Within RPBE ΔSCF on r²SCAN+rVV10 geometries, a surface Ru atom (bonded to H and 9 Ru, and to Si of the adsorbate; 0.1 Å above the adsorbate-free surface's top heavy atom; one of 2 alike) beside reacted SiH2Cl2 (split into Cl2Si (on Ru) and 2 × H (on Ru)) on bare Ru(0001) (coverage 0.99 per nm²) (remark: its lab check passed, but had no case like this; other products may be lower) is found to have a Ru 3d5/2 core-level binding energy relative to E_F (calibrated against one experimental peak) of 279.65 eV and a Ru 3d5/2 BE shift from the substrate signal of -0.34 eV.